- methylated a-SiO₂ representing SiOCH, with surface densities of 2.8 nm⁻² for Si-CH₃ and 1.4 nm⁻² for OH, reaction OH* + MeSO3H → O3SMe* + H2O (MeSO3H = methanesulfonic acid), 1.45 nm² cell, gas at 10 Pa: transition-state theory on rev-vdW-DF2//r2SCAN+rVV10 (remark: this method missed its lab check on sticking probabilities; a higher saddle may lie on the way; a lower path may exist; one patch of a glass that a learned potential made; the saddle covers only part of the step; the slab may have a lower form) Arrhenius activation energy referenced to the adsorbed state at 250 °C 0.98 eV, log10 of the forward rate constant from the adsorbed state (s⁻¹) at 250 °C 2.9, log10 of the rate constant of the reverse reaction in s⁻¹ at 250 °C 4.5, log10 of the fraction of impinging molecules that react at 250 °C -7.0
- Al2O3, recoiling Al atom, corundum structure, bonded to 6 O, 190-atom cell at 0 K, kicked along [0.05 0.95 -1 -0.04], 38° from pointing at a bonded neighbour, on a line that passes 0.8 Å from the O atom 4.3 Å ahead, one trajectory after a recoil of 17.2 eV: PBEsol on r2SCAN geometries (remark: not checked against measurements) highest potential energy of any trajectory frame, referenced to the ideal crystal 11.79 eV
- bare TiN(100), reaction [C2F3O2]* + Ru(tmm)(CO)3 → [C2F3O2]Ru(tmm)(CO)2* + CO (Ru(tmm)(CO)3 = tricarbonyl(trimethylenemethane)ruthenium) at a full inhibitor layer of CF3COOH (bound by CF3COOH → C2O2F3* + ½ H2; 5.6 per nm²), less one molecule per cell,, 1.78 nm² cell: optB88-vdW//r2SCAN+rVV10 (remark: not checked against measurements; from a constrained structure, not a true saddle; its electronic state is in doubt) activation barrier from the adsorbed state 5.35 eV
- the (11-27)[1-100] symmetric tilt grain boundary in hcp Zr: r2SCAN (remark: not checked against measurements; r2SCAN puts another bulk phase lower; may depend on the cell's size; the boundary is a wide layer) work of separation 3.11 J m⁻²
- gas-phase elimination of atomic bromine from MoCl₃Br⁺ yielding MoCl₃⁺: ωB97M-V//ωB97X-D3(BJ) (remark: not checked against measurements) dissociation energy at 0 K 2.85 eV
- silicon-I, In_Si–B_Si center, in its lowest form at each charge: HSE06 (remark: the spin is unsure) relaxation volume ΔV_rel of the 0 charge state -3.0 Å³, biaxial strain coefficient of the formation energy, (001) plane, tensile strain positive, charge state q = 0 23 meV/%, minimum ∂E_form/∂ε over orientations, uniaxial tension along [110] with lateral relaxation, charge state 0 -22 meV/%, dE_f/dε for uniaxial stress ∥ [110] (ε > 0 in tension, q = 0, max. over orientations) 43 meV/%
- Si(001)/Si₄O₅N₂ system, Si dangling bond (backed by three Si, a model of the Pb1 centre) near the interface, 1.0 Å into the Si from interface 2, total charge 0, reaction: among the atoms of Si-F + H2O, a step that breaks Si-F and Si-O and forms Si-O and Si-F: r2SCAN (remark: one path at one site in one model; a more direct path may be much lower; not checked against measurements) energy of the transition state with respect to a lone neutral passivated site and a free H₂O molecule 2.15 eV
- fluorine incorporated in place of oxygen in an amorphous In-Zn-O network (In-to-Zn ratio of 2 to 1), at an O site originally bonded to In at 2.09 Å, In at 2.22 Å, In at 2.25 Å, Zn at 2.47 Å, Fermi level at the conduction band minimum, against ½F2 and ½O2: r2SCAN (remark: a learned potential made the glass; not checked against measurements; one site in one model; includes a lasting rearrangement of the glass) defect formation energy E^f[X^q] for q = +1 -1.84 eV
- clean molybdenum (110) surface, reaction Hacac → C5H7O2* + H* (by C-H scission; Hacac = acetylacetone (enol)), 1.12 nm² cell, gas at 10 Pa: transition-state theory on optB88-vdW//r2SCAN+rVV10 (remark: r2SCAN+rVV10 missed its lab check on sticking probabilities) log10 of the site-normalised net rate (s⁻¹) at 150 °C, parallel reactions not considered 4.4, log10 of the site-normalised net rate (s⁻¹) at 250 °C, parallel reactions not considered 4.4, log10 of the site-normalised net rate (s⁻¹) at 350 °C, parallel reactions not considered 4.3, log10 of the site-normalised net rate (s⁻¹) at 450 °C, parallel reactions not considered 4.3
- amorphous InGaZnO₄ with a low mass density of 5.24 g cm⁻³, Zn atom (bonded to 4 O at 1.92 to 2.16 Å), defect-free, quenched sample 8: HSE06 on r2SCAN geometries (remark: such values missed their lab check; a learned potential made the glass; the sign means little, as η is near 1) ⁶⁷Zn NMR quadrupolar coupling parameter C_Q -20.4 MHz
- bare MgO (100) substrate, surface O atom (bonded to 4 Mg, and to Si of the adsorbate; 0.5 Å above the adsorbate-free surface's top heavy atom) beside intact adsorbed SiH2Cl2, coverage 0.71 per nm²: HSE06 ΔSCF on r2SCAN+rVV10 geometries (remark: its lab check passed, but had no case like this; a bond of the surface opens) O 1s BE (vs. E_vac of the adsorbate-free surface, one-point calibration to experiment) 535.72 eV, O 1s CLS relative to the substrate component 2.03 eV
- SiClF₃(ads) → SiF₃(ads) + Cl(ads) on Si-terminated RhSi(011) (MnP type, axes b < a < c): harmonic transition-state theory on RPBE//rev-vdW-DF2 common logarithm of the rate constant of the back reaction in s⁻¹ per site, at 300 °C and unit coverages -4.3, log10 of the reaction probability per incident gas molecule at 300 °C -14.0
- Ge–Ge bond scission by aqueous OH⁻ in Ge(SiH₃)₂(OH)-GeH₃ (SiGe cluster model), 3 further explicit waters, etchant at 1 mol/L, associative path: ωB97M-V/SMD//B3LYP-D4 (remark: this method missed its lab check) electronic energy of the product complex relative to the isolated reactants -36.7 kJ/mol
- 2H-MoSe2 (P63/mmc), interstitial Ru: r2SCAN+rVV10 with HSE06 band edges (remark: a lower state may be missing; less sure for a partly filled d or f shell; a charge may not be stable) double donor level (2+/+) above E_v 0.43 eV, double donor level (2+/+) below E_c 0.96 eV, donor level (+/0) above E_v 0.49 eV, donor level (+/0) below E_c 0.90 eV, double acceptor level (−/2−) above E_v 1.13 eV, double acceptor level (−/2−) below E_c 0.26 eV
- Ni(CO)₃* → Ni(CO)₂* + CO* on Si-terminated NiSi₂(111): harmonic transition-state theory on r2SCAN+rVV10//rev-vdW-DF2 (remark: the same calculation in rev-vdW-DF2 missed its lab check on barriers; the saddle has no imaginary mode on a rigid slab) base-10 logarithm of the forward reaction rate constant in s⁻¹ at 200 °C 8.7, base-10 logarithm of the forward reaction rate constant in s⁻¹ at 300 °C 9.3, base-10 logarithm of the forward reaction rate constant in s⁻¹ at 400 °C 9.8, common logarithm of the rate constant of the back reaction in s⁻¹ per site, at 300 °C and unit coverages 12.5
- gas-phase ion-pair formation e⁻ + MoCp2F → MoCp2⁺ + F⁻ + e⁻: PBE0-D3(BJ)//ωB97X-D3(BJ) (remark: not checked against measurements) thermochemical reaction threshold ΔE(0 K) 6.93 eV
- Ru(0001), with a quarter layer of O in hcp hollows (2×2), N atom (bonded to 2 N, and to 2 Ru of the surface) of intact adsorbed benzotriazole, coverage 0.99 per nm²: PBEsol ΔSCF on r2SCAN+rVV10 geometries (remark: its lab check passed, but had no case like this) N 1s core-level binding energy (CLBE, Fermi-level reference, aligned to one measured peak) 400.65 eV
- Ir (Fm-3m), free-standing 0.77 nm thick (100) film, 4 atomic layers, with 6.7 N atoms/nm² adsorbed in an ordered layer on the top face: PBEsol on rescaled r2SCAN geometries electronic density of states D(E_F) per atom of the conducting material 0.991 states/(eV atom)
- fluorinated β-Ga₂O₃ (010) surface with an F coverage of 11.6 nm⁻², reaction Ga(C2H5)* + 2 F* → Ga vacancy + GaF2(C2H5)(g) at a top Ga atom (originally bonded to 3 F and 2 O), 1.37 nm² cell: RPBE//r2SCAN+rVV10 (remark: not checked against measurements; the surface is metastable, as it has a lower form) desorption energy (E_des) of the etch product 2.08 eV
- the gas-phase dissociation CFCl3 → CFCl2 + Cl: B2GP-PLYP-D3(BJ)//ωB97X-D3(BJ) (remark: not checked against measurements) bond dissociation energy at 0 K 3.08 eV
- Ca2Pd2Cd (Immm), r2SCAN structure, axes a < b < c: LAK a-axis ρ₀λ figure of merit in the constant-mean-free-path approximation 10.9 ×10⁻¹⁶ Ω m², product of bulk resistivity and electron mean free path for current along b, with constant mean free path 15.2 ×10⁻¹⁶ Ω m², product of bulk resistivity and electron mean free path for current along c, with constant mean free path 18.2 ×10⁻¹⁶ Ω m², resistivity scaling figure of merit ρλ (constant-λ approximation, from orientation-averaged σ) 14.1 ×10⁻¹⁶ Ω m²
- gas-phase dissociative electron attachment e⁻ + SiH(NMe2) → Si(NMe2)⁻ + H: B2GP-PLYP-D3(BJ)//ωB97X-D3(BJ) (remark: not checked against measurements; a ground state's spin is unsure) thermochemical reaction threshold ΔE(0 K) 3.05 eV
- 5-cation-layer rutile (P42/mnm) SnO₂(100) slab in vacuum, bare: LDA on r2SCAN+rVV10 geometries (remark: not checked against measurements) surface energy per unit area (mean of both faces) 1.5 J m⁻², total energy minus that of the bulk rutile (P42/mnm) phase 582.1 meV per cation, magnitude of the vacuum-level step across the film 0.00 eV
- the reactant complex of the gas-phase protolysis MoF6 + N2H4 → Mo(NH2NH)F5 + HF, singlet: ωB97X-D3(BJ) r_H–F (bond formed during the reaction) 2.17 Å, Mayer bond order for the hydrogen–fluorine bond established in the course of the reaction 0.00
- Pmmn Cu3Al(100) roughened by 0.5 monolayer of its own atoms on random lattice sites, mean of 2 samples, 92 Å² surface cell, with the a axis shorter than b: PBEsol + Boltzmann transport (remark: the same calculation in r2SCAN missed its lab check on pure metals) complement of the specularity parameter, 1 - p (0 for specular scattering) 0.687, one surface's contribution to (ρ − ρ_0)d in a thick film, averaged over all current directions 11.09 μΩ cm nm, excess resistivity × film thickness per surface, thick-film limit, for current flow along [001] 10.39 μΩ cm nm, excess resistivity × film thickness per surface, thick-film limit, for current flow along [010] 11.79 μΩ cm nm
- gas-phase dissociative electron attachment e⁻ + SiBr(OMe) → SiBr⁻ + OCH3: CCSD(T)//ωB97X-D3(BJ) (remark: not checked against measurements) thermochemical reaction threshold ΔE(0 K) 3.43 eV
- Cu (Fm-3m), Sc on Cu's site at the 1/2⟨110⟩ edge dislocation, Burgers vector 1/2⟨110⟩, line along ⟨112⟩, glide plane (111), one defect per 8.7 Å of line: r2SCAN on PBEsol geometries (remark: this method missed its lab check) segregation energy to the dislocation, sign chosen so that positive means attraction 0.51 eV
- orthorhombic CaPtSn (Pnma), r2SCAN structure, axes b < a < c: PBEsol + Boltzmann transport with a constant mean free path (remark: not checked against measurements) orbital contribution to the transverse MR ratio (3-axis avg., B·λ = 100 T·nm) 2.1 %, orbital contribution to the transverse MR ratio (3-axis avg., B·λ = 1000 T·nm) 42 %, longitudinal orbital magnetoresistance Δρ/ρ at Bℓ = 100 T nm, averaged over three axes 1.0 %, longitudinal orbital magnetoresistance Δρ/ρ at Bℓ = 1000 T nm, averaged over three axes 18 %
- splitting of chemisorbed SiBrI into adsorbed SiBr and an iodine adatom on Si-terminated C54-type TiSi₂(111): harmonic transition-state theory on optB88-vdW//rev-vdW-DF2 (remark: the same calculation in rev-vdW-DF2 missed its lab check on barriers; no saddle, as the path falls straight to the products) base-10 logarithm of the forward reaction rate constant in s⁻¹ at 200 °C 8.7, base-10 logarithm of the forward reaction rate constant in s⁻¹ at 300 °C 9.4, base-10 logarithm of the forward reaction rate constant in s⁻¹ at 400 °C 10.0, common logarithm of the rate constant of the back reaction in s⁻¹ per site, at 300 °C and unit coverages 9.0
- gas-phase reaction Sn(NiPr2)4 → Sn(NHiPr)(NiPr2)3 + propene: transition-state theory on r2SCAN-D4//PBE0-D3(BJ) (remark: not checked against measurements) log10 of the high-pressure-limit rate constant in s⁻¹ at 200 °C -14.1, log10 of the high-pressure-limit rate constant in s⁻¹ at 300 °C -9.3, log10 of the high-pressure-limit rate constant in s⁻¹ at 400 °C -5.9
- P + Sc system (two neutral atoms in free space), lowest electronic state found, spin-unrestricted: scalar-relativistic CCSD(T) (remark: unlike r2SCAN's) number of unpaired electrons (n_α − n_β) at r = 0.7 Å 4, number of unpaired electrons (n_α − n_β) at r = 1.1 Å 0.00, number of unpaired electrons (n_α − n_β) at r = 1.2 Å 0.00, number of unpaired electrons (n_α − n_β) at r = 1.6 Å 2
- single Na atom on freestanding graphene containing a 21.8° tilt grain boundary composed of 5-7 rings: rev-vdW-DF2 on r2SCAN+rVV10 geometries (remark: the same calculation in r2SCAN+rVV10 missed its lab check) E_sheet + E_free atom − E_sheet+atom at the most stable site 1.16 eV, transition-state energy relative to the isolated atom, for passage through the sheet 8.48 eV, ΔE_min (ref. adatom on pristine sheet) -0.46 eV, energy of the penetration transition state referenced to the adatom on the pristine sheet 9.19 eV